Calculated properties

Formula; System; Functional; Ru-C bond length in the transition state (breaking bond) [Å]; Transition-state imaginary-mode wavenumber with immobile slab atoms, sign dropped [cm-1]; Bader charge on the adsorbate in the transition state (net) [e]; ZPE(TS) − ZPE(reactant state) [eV]
reaction Ru(Me-amd)(CO)* → Ru(Me-amd)* + CO* on Ru(10-11); Me-amd: N,N'-dimethylacetamidinate; rev-vdW-DF2; 2.92; 50; -0.89; -0.03